Calculated properties

Crystal, Symmetry, Theory, Volume [Å³/atom]
Cs₂NaMnBr₆, I4/mmm, r2SCAN+U, 33